First-principles data

With r2SCAN meta-GGA, we obtain for Ti3RhGa2 (P4/mmm) a mean Bader basin volume (Ti) of 11.2 Å³, a mean Bader basin volume (Rh) of 19.4 Å³ and a mean Bader basin volume (Ga) of 19.6 Å³.
Calculations on Ta2WRh (P4/mmm) with r2SCAN meta-GGA yield a mean Bader basin volume (Ta) of 14.1 Å³, a mean Bader basin volume (W) of 18.6 Å³ and a mean Bader basin volume (Rh) of 18.5 Å³.